Calculated properties

Calculations on CrMoSe4 (P-6m2) with r2SCAN+rVV10 yield a Cr RMS displacement per axis at 0 K of 0.042 Å, a Mo RMS displacement per axis at 0 K of 0.032 Å and a Se RMS displacement per axis at 0 K of 0.039 Å.

Calculations on Br2Cl3Pu (Cm) with r2SCAN+rVV10 yield a magnetic moment per atom of 0.00 μB/atom.

With DFT-r2SCAN, we obtain for Fe0.68Co0.22B0.1 metallic glass (remark: a learned potential made the glass) an elastic modulus of 140.563 GPa.

With r2SCAN + spin-orbit coupling, we obtain for Al3FeGe2Sc3 (P-62m) a m_orb(Fe) for M ∥ c of 0.052 μB and a μ_orb of Fe (spins ∥ a) of 0.039 μB.

Calculations on Ti3CoRh2 (P4/mmm) with r2SCAN + spin-orbit coupling yield a magnetic anisotropy constant K of -0.031 MJ/m³ and a magnetocrystalline anisotropy (MCA) of -0.017 meV per magnetic atom.

Calculations on Ni2O8SrV2 (R-3) (calculated at 300 K) with r2SCAN+U yield a lattice thermal conductivity at a grain size of 100 nm of 1.8 W/m-K, a thermal diffusivity due to phonons of 0.76 mm²/s and a heat-capacity-weighted anharmonic phonon linewidth as a percentage of frequency of 3.5.

With r2SCAN with HSE06 band edges, we obtain for the point defect B(i) in BS3Tl3 (P21/m) (optimal growth conditions for forming the defect) (remark: further charges may be stable) an E_f(q = +3, E_F = E_VBM) of -0.24 eV, an E_f(q = +2, E_F = E_VBM) of 0.65 eV, an E_f(q = +1, E_F = E_VBM) of 1.36 eV, an E_f(q = 0, E_F = E_VBM) of 2.50 eV and an E_f(q = -1, E_F = E_VBM) of 3.86 eV.

Calculations on IrMnTi4 (P4/mmm) with r2SCAN + spin-orbit coupling yield a magnetic anisotropy constant K of 0.041 MJ/m³ and a magnetocrystalline anisotropy (MCA) of 0.023 meV per magnetic atom.

Calculations on Ho3S8Tl3U (R-3m) with r2SCAN+rVV10 yield a U spin moment magnitude (with SOC, without 4f moments) of 1.75 μB.

Calculations on CaGe2MnNi (I-4m2) with r2SCAN + spin-orbit coupling yield a Mn orbital moment for magnetization along [1 0 −0.95] of 0.011 μB, a Ni orbital moment for magnetization along [1 0 −0.95] of 0.013 μB, a Ge orbital moment for magnetization along [1 0 −0.95] of 0.003 μB, a Mn orbital moment for magnetization along [1 0 0.15] of 0.015 μB, a Ni orbital moment for magnetization along [1 0 0.15] of -0.009 μB and a Ge orbital moment for magnetization along [1 0 0.15] of 0.000 μB.

Calculations on NbVZn4 (F-43m) with DFT-r2SCAN yield a Curie point temperature of 185 K, a T_MF of 213 K, a T_CW of 213 K and a spin-wave bandwidth of 114 meV.

Calculations on BInIr2Ni (P4/mmm) with DFT-r2SCAN yield an Ir-site V_zz of -20.4 ×10²¹ V/m² and an EFG asymmetry parameter η at the Ir site of 0.26.

With DFT-r2SCAN, we obtain for ordered In1.5Ga0.5O3 (Ia-3) (calculated at 600 K) a cubic-to-harmonic force ratio in percent at classical thermal displacements of 21, a percentage of the inverse lifetime of heat-carrying phonons due to four-phonon collisions of 7 and a coherence contribution to lattice thermal conductivity in percent of 24.

With DFT-r2SCAN, we obtain for Ca2La3Sn3 (P63/mcm) a Fermi-level density of states of 0.11 per eV per atom and a bare Sommerfeld coefficient of 2.08 mJ/(mol K²).

With r2SCAN + spin-orbit coupling, we obtain for As2PtRb2 (Cmcm) (remark: The undoped crystal's own electrons and holes change the coefficient by 10 μV/K or more up to 10¹⁹ per cm³ at 600 K and up to 10²⁰ at 900 K, and the second set's often at heavier doping and lower temperature too. Those values, of which some even have their sign reversed, hang on the gap, and on giving electrons and holes the same relaxation time. r2SCAN usually makes a gap too narrow) an undoped Seebeck coefficient at 300 K in the density-of-states scattering model of -114 μV/K.

With DFT-r2SCAN, we obtain for the 193Ir Mössbauer spectrum of Fe6Co5Ir (Immm) a quadrupole splitting ΔE_Q of Ir of 0.18 mm/s, an Ir-site V_zz of 1.16 ×10²¹ V/m² and an EFG asymmetry parameter η at the Ir site of 0.05.

With DFT-r2SCAN, we obtain for Al3Mn (Pnma) an energy above the convex hull of 93 meV/atom, a cohesive energy of the solid of 3.63 eV/atom, a Fermi-level density of states of 0.36 per eV per atom, a bare Sommerfeld coefficient of 3.44 mJ/(mol K²) and a crystal density of 3.79 g/cc. When Al3Mn (phase not stated) is measured, the density is 3.896 g/cm³ (X-ray).

Calculations on the 193Ir nuclear gamma resonance (NGR) spectrum of Ge2In6Ir (P-62m) with DFT-r2SCAN yield a quadrupole splitting ΔE_Q of Ir of 1.21 mm/s, an Ir-site V_zz of 7.84 ×10²¹ V/m² and an EFG asymmetry parameter η at the Ir site of 0.00.

With DFT-r2SCAN, we obtain for TaCoIr (C2/m) a magnitude of e²qQ/h at the Ir site of 154 MHz and a highest nuclear quadrupole resonance frequency of iridium of 80.0 MHz.

Calculations on AgBaF6Ni (C2) with GW (G0W0@r2SCAN) (remark: A quasiparticle's weight comes out beyond what a band edge can have, so the gap is doubtful) yield a theoretical lowest direct bandgap of 1.34 eV, a quasiparticle residue at the top of the valence band of 0.35 and a CBM quasiparticle weight Z of 0.48.

Calculations on Bi2IrO8Pd (P2/m) with DFT-r2SCAN yield a magnitude of e²qQ/h at the Ir site of 211 MHz and a highest nuclear quadrupole resonance frequency of iridium of 108 MHz.

Calculations on the 197Au nuclear gamma resonance (NGR) spectrum of AuCu2La3 (P-3m1) with DFT-r2SCAN yield a quadrupole splitting ΔE_Q of Au of 0.12 mm/s, an Au-site V_zz of 1.11 ×10²¹ V/m² and an EFG asymmetry parameter η at the Au site of 0.00.

With r2SCAN + spin-orbit coupling, we obtain for MnO6V2 (P-31m) a m_orb(Mn) for M ∥ c of -0.004 μB and an orbital magnetic moment of manganese with spins along [1 −1 0] of -0.005 μB.

Calculations on a PbI2/HfS2 van der Waals heterostructure with r2SCAN+rVV10 with HSE06 band edges yield a conduction band offset (PbI2 relative to HfS2) of 0.546 eV.